Task: estimate the ωB97X-D3(BJ) result for the reactant complex of the gas-phase oxidative addition CuCp + CH3OH → CuH(CH3O)Cp (spin multiplicity 1).
Answer: O-H distance (bond that the reaction breaks) 0.96 Å, O-H Mayer bond order (bond that the reaction breaks) 0.94, Cu-O distance (bond that the reaction forms) 1.99 Å, Cu-O Mayer bond order (bond that the reaction forms) 0.38, Cu-H distance (bond that the reaction forms) 2.52 Å and Cu-H Mayer bond order (bond that the reaction forms) 0.00

Task: estimate the optB88-vdW//rev-vdW-DF2 result for Al(Me-amd)(CH3)2 adsorbed on Al/Sc-terminated Al3Sc(111) (Me-amd: N,N'-dimethylacetamidinate) (remark: the same calculation in rev-vdW-DF2 missed its lab check on binding energies).
Answer: harmonic free energy of adsorption at 10 Pa (200 °C) 0.24 eV

Q: What does r2SCAN give for an O atom (bonded to 3 Ga; 3.68 Å from the defect) at interstitial H (charge -1; as a hydroxyl; nearest metals Ga at 2.4 Å, Zn at 2.4 Å, Zn at 2.5 Å, Ga at 3.0 Å and Ga at 3.4 Å) in gallium zinc oxide (amorphous, 2 Ga per 1 Zn) (remark: such values missed their lab check; a learned potential made the glass; metals trap two of the electrons; includes a lasting rearrangement of the glass)?
A: The quadrupole coupling C_Q of ¹⁷O is -4.37 MHz and the field-gradient asymmetry η is 0.79.

Q: What does r2SCAN+rVV10 give for a shorted capacitor of wurtzite Al0.67Sc0.33N (0001) on Pt(111) and under Hf-ended HfN(111) (8 cation planes thick, ordered alloy with zigzag chains of the rarer cation, fcc Pt and rock-salt HfN strained to fit the film, abrupt single-domain model, polarized toward the top interface, at the interface that the polarization points away from) (remark: not checked against measurements)?
A: The distance from the film's outermost cations to the electrode's first plane is 2.55 Å, the buckling of the electrode's first plane is 0.42 Å, the Bader charge of the nearer half of the electrode is 0.42 e/nm², the mean Bader charge of the film's outermost N is -1.85 e and the greatest height of the film's N beyond its outermost cations is 0.47 Å.

Task: estimate the r2SCAN+rVV10 result for a free-standing fluorite (Fm-3m) CeO2(111) slab with 5 cation layers (3 HF adsorbed on each surface per 51 Å² cell) (remark: not checked against measurements).
Answer: mean bond length in cation layer 1 (counted from the surface, mean of both faces) 2.311 Å, mean bond length in cation layer 2 (counted from the surface, mean of both faces) 2.349 Å and mean bond length in cation layer 3 (counted from the surface, mean of both faces) 2.350 Å

Task: estimate the harmonic transition-state theory on rev-vdW-DF2 result for fluorine-assisted abstraction HCOOH* + F* → HCOO* + HF* on Ru(0001) precovered with 11.8 F per nm² (1.02 nm² of surface per periodic cell) (remark: this method missed its lab check on clean surfaces' barriers; only an estimate, as no saddle converged).
Answer: log10 of the forward rate constant in s⁻¹ (200 °C, per site at unit coverages) 1.4, log10 of the forward rate constant in s⁻¹ (300 °C, per site at unit coverages) 3.4 and log10 of the forward rate constant in s⁻¹ (400 °C, per site at unit coverages) 4.8

Task: estimate the r2SCAN result for an O atom (bonded to 1 In, 1 Ga and 1 Zn; 2.77 Å from the defect) at an O vacancy holding one H (charge -1; as H on metal; the missing O was bonded to 2 Ga and 1 Zn; nearest metals Zn at 1.6 Å, Ga at 1.7 Å, Ga at 1.9 Å, Ga at 3.2 Å and Ga at 3.2 Å) in amorphous indium gallium zinc oxide with an atomic ratio of In:Ga:Zn = 1:4:1 (remark: not checked against measurements; a learned potential made the glass; metals trap two of the electrons, and in HSE06 such forms are almost never as stable as charge +1; without the cell's charged background, about 0.2 eV higher per unit of positive charge; with the core hole its sign may differ).
Answer: initial-state O 1s binding-energy shift (relative to its element's mean in the defect-free film) 0.07 eV and initial-state O 1s binding-energy shift (relative to the same atom without the defect) 0.16 eV

Task: estimate the optB88-vdW//rev-vdW-DF2 result for the step H2O* + Cl* → HCl* + OH* on Ni2Al3(10-11) with Al termination (remark: not checked against measurements).
Answer: reaction energy (each species adsorbed separately) 0.67 eV

Task: estimate the r2SCAN result for the vacancy-hydrogen pair (V_{Ge}–H_{i}) in α-quartz germanium dioxide (defect charge 0, C1 point symmetry).
Answer: bond length H-O (at the defect) 0.971 Å, distance H···O (to the nearest acceptor that the defect's H faces) 2.008 Å, bond length O-O (at the defect) 1.470 Å and net spin moment 1 μB

Q: What does HSE06 at r2SCAN's lattice give for interstitial O in MgO [Fm-3m] (charge -2, Td symmetry, local vibrational mode: the only one, 3-fold degenerate) (remark: its lab check passed, but had no case like this)?
A: The harmonic wavenumber is 830 cm-1.

Q: What does HISS give for the Si_2Ge≡Ge• dangling bond with added Cl, near the SiO2/relaxed Si0.75Ge0.25(001) interface (depth in Si0.75Ge0.25 = 0.9 Å, relative to interface 1) (remark: one site in one model; the site was built around H, so may be tight; a lower structure may be missing; not checked against measurements)?
A: The binding energy (positive if bound) relative to a free Cl atom (charge 0 before and after) is 3.35 eV, the binding energy (positive if bound) relative to a free Cl atom (Fermi level at the VBM of Si0.75Ge0.25) is 3.35 eV, the binding energy (positive if bound) relative to a free Cl atom (Fermi level at mid-gap of Si0.75Ge0.25) is 3.35 eV and the binding energy (positive if bound) relative to a free Cl atom (Fermi level at the CBM of Si0.75Ge0.25) is 2.87 eV.

Task: estimate the r2SCAN+rVV10 result for a Re monomer on bare TiC(100) (without surface reaction) (remark: this method missed its lab check).
Answer: binding energy against the free atom (positive if bound) 4.63 eV

Task: estimate the r2SCAN+rVV10 result for a free-standing (112) slab of tetragonal (P42/nmc) HfO2 with 8 cation layers (indexing cell: 3.6 × 3.6 × 5.2 Å, surface substitution: O → 2 F, count on each face: 3 per 36 Å² cell) (remark: not checked against measurements; it may have no barrier to the lower form; only metastable).
Answer: mean bond length of O bound to 3 cations (at the face with the lower vacuum level) 2.03 Å and mean Bader charge of O bound to 3 cations (at the face with the lower vacuum level) -1.28 e

Task: estimate the r2SCAN result for interstitial As in wurtzite BeO [P63mc] (charge +3).
Answer: on-site force constant of As (softest direction) 27.3 eV/Å², on-site force constant of As (intermediate direction) 28.6 eV/Å² and on-site force constant of As (stiffest direction) 37.6 eV/Å²

Task: estimate the r2SCAN result for an O atom (neighbours Ga at 1.83 Å (which has 4 O), Ga at 1.91 Å (5 O), Ga at 2.05 Å (5 O); 2.73 Å from the defect) at an O vacancy holding one H (charge 0; as H on metal; the missing O was bonded to 4 Ga; nearest metals Ga at 1.7 Å, Ga at 2.2 Å, Ga at 2.2 Å, Ga at 2.3 Å and Ga at 3.4 Å) in a-Ga2O3 (remark: a learned potential made the glass; this form is never the stable one in HSE06).
Answer: net s spin on the atom (in its PAW sphere) 0.010 electrons and net p spin on the atom (in its PAW sphere) 0.042 electrons

Q: What does r2SCAN ΔSCF give for the nitrogen-titanium pair (N_{O}–Ti_{Hf}) in HZO [Pc, no. 7] (polar orthorhombic phase, Hf and Zr in alternate (001) planes, charge +1, on the O site with 2 Hf at 2.04 to 2.14 Å and 1 Zr at 2.17 Å, atom: Ti with 6 O at 1.92 to 2.18 Å and 1 N at 2.09 Å, part of the defect) (remark: such values missed their lab check, which had only other elements)?
A: The core-level Ti 2p binding-energy shift (relative to Ti on Hf's site at charge 0) is -0.30 eV, the initial-state part of the Ti 2p shift (relative to Ti on Hf's site at charge 0) is -0.28 eV and the final-state (screening) part of the Ti 2p shift (relative to Ti on Hf's site at charge 0) is -0.02 eV.

Task: estimate the harmonic transition-state theory on optB88-vdW//rev-vdW-DF2 result for Ta(CH3O)4(NH2)* dissociation into Ta(CH3O)3(NH2)* + CH3O* on the nitrogen-terminated (10-11) surface of ε-TaN (remark: the same calculation in rev-vdW-DF2 missed its lab check on barriers; a bond is so stretched that an adsorbate may be little more than its pieces).
Answer: log10 of the forward rate constant in s⁻¹ (200 °C) 12.3, log10 of the forward rate constant in s⁻¹ (300 °C) 12.3 and log10 of the forward rate constant in s⁻¹ (400 °C) 12.4

Task: estimate the PBEsol ΔSCF on r2SCAN+rVV10 geometries result for a surface Zn atom (bonded to 3 S, and to N of the adsorbate; 2.0 Å below the adsorbate-free surface's top heavy atom) beside reacted aniline (bonded to the surface, from which H2S came loose) on zinc-blende ZnS(110) with one H2S per outermost Zn, two thirds intact and one third as SH + H (coverage = 0.82/nm2) (remark: its lab check passed, but had no case like this; the surface is metastable, as it has a lower form; its calibration, in a metal, may not carry over; other products may be lower).
Answer: core-level Zn 2p3/2 binding energy (from the vacuum level of the adsorbate-free surface, calibrated to one measured line) 1026.64 eV

Task: estimate the harmonic transition-state theory on rev-vdW-DF2 result for the elementary step Rh(CH2CHCH2)2* + * → Rh(CH2CHCH2)(CH2CHCH)* + H* on Rh(100) (remark: this method missed its lab check on barriers).
Answer: log10 of the forward rate constant in s⁻¹ (200 °C) 9.6, log10 of the forward rate constant in s⁻¹ (300 °C) 10.3, log10 of the forward rate constant in s⁻¹ (400 °C) 10.7 and log10 of the backward rate constant in s⁻¹ (300 °C, per site at unit coverages) 7.1

Q: What does rev-vdW-DF2 give for the CH3 adsorbate on a tetragonal WSi2(112) slab with Si termination and a pre-existing F adlayer of 16.9 atoms nm⁻² (1.24 nm² of surface per periodic cell) (remark: the surface itself rearranges; the layer has a lower arrangement that the search missed; may include a further rebuilding of the surface)?
A: The net Bader charge on the adsorbate is -0.56 e, the work function change on adsorption is -0.49 eV and the highest harmonic wavenumber of the adsorbate is 3057 cm-1.

Task: estimate the r2SCAN ΔSCF result for an O atom (bonded to 3 Zr at 2.09 to 2.11 Å; 2.8 Å from the defect's centre; 4.7 Å into the monoclinic ZrO2(010) from the electrode's outer plane) at interstitial O (4.3 Å into the monoclinic ZrO2(010) from the electrode's outer plane) in a stack of monoclinic ZrO2(010) between TiN(001) electrodes with 5.5 more O per nm² (remark: atoms' shifts narrowly missed their lab check; one small model of the interface; includes a wider rearrangement of the stack; the oxide's binding energies are probably too high).
Answer: core-level O 1s binding energy (from the Fermi level, calibrated to one measured line) 530.25 eV

Q: What does ωB97M-V//ωB97X-D3(BJ) give for the gas-phase dissociation MoCl3(NCMe)⁻ (rearranged) → MoCl3⁻ + MeCN (NCMe: acetonitrile) (remark: not checked against measurements; the ion may have a lower form)?
A: The dissociation energy at 0 K is 0.75 eV.

Q: What does optB86b-vdW on r2SCAN geometries give for Mg impurity in tantalum hemicarbide [P-3m1, no. 164] (element-rich limits at μ_i = μ_i(pure element) or where a vacancy formation energy reaches zero, other compounds neglected) (remark: the same calculation in r2SCAN missed its lab check)?
A: The equilibrium activation energy of diffusion by Ta vacancies, from its most stable site (Ta-rich) is 8.27 eV and the equilibrium activation energy of diffusion by Ta vacancies, from its most stable site (C-rich) is 7.27 eV.

Task: estimate the rev-vdW-DF2 result for Ir(C2H4)2(acac)* on Ir(111) with 5.6 pre-adsorbed CO* per nm² (1.61 nm² cell, acac: acetylacetonate).
Answer: net Bader charge on the adsorbate 0.22 e, work function change on adsorption -0.98 eV and highest harmonic wavenumber of the adsorbate 3126 cm-1

Task: estimate the PBEsol on HSE06 geometries result for antimony at the yttrium position in cubic yttrium oxide (charge +1, spin 1/2, on the Y site with 6 O at a mean 2.28 Å, about C3 symmetry, nucleus: Y with 6 O at 2.24 to 2.36 Å, 3.52 Å from the atom with the most spin, mean of 3 alike) (remark: this charge is never the stable one).
Answer: net spin on the atom (in its Voronoi cell) 0.007 electrons

Q: What does HSE06 give for Ca_W defect in a free-standing 2H-WS2 monolayer (remark: a further charge may be stable; a charge is only barely stable)?
A: The highest stable charge is 1 e and the lowest stable charge is -2 e.

Task: estimate the RPBE-D3//r2SCAN+rVV10 result for H2 adsorbed on Si(111), with one Cl on each top Si atom (coverage 0.87 per nm², intact) (remark: not checked against measurements).
Answer: adsorption energy (negative if bound) -0.05 eV

Q: What does RPBE//rev-vdW-DF2 give for the splitting of adsorbed MoOCl4 into adsorbed MoCl4 and one oxygen adatom on Si-terminated Mo3Si(110) with silicon predeposited at an areal density of 8.9 atoms/nm² (1.35 nm² of surface per periodic cell) (remark: the surface itself rearranges; only an estimate, as no saddle converged; it binds differently on the clean surface)?
A: The energy of the transition state less that on the clean surface, both relative to the gas is 1.36 eV.

Q: What does r2SCAN give for polar orthorhombic Hf0.5Zr0.5O2 (space group 29) with cation-site Tb at 6.25% and compensating O vacancies on 1.56% of the O sublattice (cell and ions relaxed to zero stress, single Hf15Zr15Tb2O63 SQS cell) (remark: not checked against measurements; 4f levels left out)?
A: The theoretical band gap (counting any defect levels) is 3.8 eV.

Task: estimate the PBEsol on HSE06 geometries result for the germanium-hafnium pair (Ge_{Al}–Hf_{Al}) in α-alumina [R-3c, no. 167] (charge +1, spin 1/2, about C3 symmetry, nucleus: Al with 6 O at 1.81 to 2.03 Å, 3.77 Å from the atom with the most spin, mean of 3 alike) (remark: this charge is never the stable one; the isotropic part lacks core polarization).
Answer: isotropic ²⁷Al hyperfine coupling a 9.57 MHz and axial ²⁷Al hyperfine coupling b (A∥ = a + 2b) 0.91 MHz

Task: estimate the DD-PBE0 on HSE06 geometries result for the sulfur-sulfur pair (S_{C}–S_{C}) in cubic diamond (carbon) (charge +1, spin 1/2, about C2h symmetry, nucleus: C with 4 C at 1.52 to 1.55 Å, 3.91 Å from the atom with the most spin, mean of 4 alike).
Answer: isotropic ¹³C hyperfine coupling a 6.77 MHz, axial ¹³C hyperfine coupling b (A∥ = a + 2b) 0.69 MHz and net spin on the atom (in its Voronoi cell) 0.007 electrons

Task: estimate the rev-vdW-DF2 result for CH3CN adsorbed on the Al/Co-terminated (110) surface of CoAl precovered with Al at 14.3 nm⁻² (0.91 nm² of surface per periodic cell).
Answer: shortest bond from adsorbate C to surface Al 2.07 Å, shortest bond from adsorbate N to surface Al 1.88 Å, C-H bond length within the adsorbate 1.10 Å, C-C bond length within the adsorbate 1.50 Å and C-N bond length within the adsorbate 1.31 Å